Calculated properties

HSE12s+SOC gives NbMo2ReS8 in Pmm2 a density of states within about 0.4 eV of the Fermi level of 0.260 states/eV per atom. PBE0-1/3 predicts that SnGe2Si13 in Cm has a computed widest gap near the Fermi level of 1.812 eV and a computed gap between filled and empty levels of 1.812 eV. HSE06 predicts that the (100) surface of BaCoTe2O8 in C2/m (8.4 Å film) has an ionization potential of 7.15 eV. HSE06 gives the (100) Sc5GeTe4 surface in I4/m (t_film = 18.2 Å) (remark: doubtful: it includes the strain energy of another functional's geometry) a surface energy of 0.78 J/m2. LDA predicts that a neutral Cs vacancy in Cs2PdH2 in Pnnm (30-atom cell, from the pure elements) (remark: doubtful: it includes the strain energy of another functional's geometry) has a formation energy of 2.76 eV. PBEsol predicts that Zr8Cr2FePt in C222 (remark: doubtful) has a largest spin moment on one atom of 1.248 μB. r²SCAN+D3(BJ) gives a neutral O vacancy (V_O) (next to 2 Cd and 4 Mg) in ordered Mg0.5Cd0.5O in Pmmn (32-atom supercell, referenced to the pure elements) (remark: doubtful: it includes the strain energy of another functional's geometry) a formation energy of 4.90 eV. MVS predicts that Fe substituting for Mg in bridgmanite (MgSiO3) in Pnma (1 in 8) has a net spin moment of the cell of 3.995 μB and a largest spin moment on one atom of 3.625 μB. r²SCAN+D3(BJ) gives H3OBr in R3m (remark: doubtful) a lattice constant c of 8.851 Å. HSE06 gives a neutral interstitial C atom (C_i) in TaRu3Si2 in P4/mmm (24 atoms/cell) a density of states within about 0.4 eV of the Fermi level of 0.248 states/eV per atom. TASK gives the (001) Pd8CuSi2 surface in Immm (t_film = 11.4 Å) a work function of 4.67 eV. HSE06+D3(BJ) gives InSbTe3 in Cm a computed band gap of 0.00 eV. PBEsol gives a Pb dopant on a Na site (Pb_Na) (site 1 of 2) in Na2TlSbI6 in R3 (1/8 substitution) a substitution energy of 2.31 eV. HSE06 gives the (10-10) BaIrGa2 surface in P63/mmc (t_film = 11.1 Å) a density of states within about 0.2 eV of the Fermi level of 0.568 states/eV per atom. r2SCAN gives an As dopant on a Sb site (As_Sb) (next to 3 Al and 1 Ga) in ordered Ga0.625Al0.375Sb in Cmm2 (1/16 substitution) a computed widest gap near the Fermi level of 0.701 eV and a computed gap between filled and empty levels of 0.701 eV. BLYP predicts that ZrRu in Cmcm has a formation energy of -0.62 eV/atom. Measurements on ZrRu (Pm-3m) find a formation enthalpy of -0.79 eV/atom (calorimetry). r2SCAN gives the (100) surface of NbRu3 in I4/mmm (3.8 Å film) a mean distance to the nearest neighbour of 2.511 Å, a distance between the film's outermost nuclei of 2.223 Å and a shortest distance between two atoms of 2.506 Å. PBEsol+D3(BJ) gives the (010) Ag2GeS2Te surface in Imm2 (t_film = 17.8 Å) (remark: doubtful: it includes the strain energy of another functional's geometry) a surface energy of 0.46 J/m2. HSE06 predicts that the (100) NbNiGe surface in Pnma (t_film = 9.4 Å) has a density of states within about 0.2 eV of the Fermi level of 0.628 states/eV per atom. HSE06 predicts that MgFeAlO4 in Imma (remark: not the ground state) has a volume of 9.9 Å³/atom. r²SCAN+D3(BJ) gives TiPt3Se8 in P2/m a volume of 21.6 Å³/atom. rev-vdW-DF2 predicts that a Te dopant on a Pb site (Te_Pb) in rock salt PbSe (1/16 substitution) (remark: doubtful) has a net spin moment of the cell of 0.250 μB and a largest spin moment on one atom of 0.072 μB. MS1 gives a neutral Sr-on-Ta antisite defect (Sr_Ta) in Ba3SrTa2O9 in P63/m (30 atoms/cell) a net spin moment of the cell of 3 μB and a largest spin moment on one atom of 0.807 μB. LDA gives a neutral Ge-on-Se antisite in a sheet of Ge2SSe (32-atom cell, from the pure elements) (remark: doubtful: it includes the strain energy of another functional's geometry) a formation energy of 2.34 eV.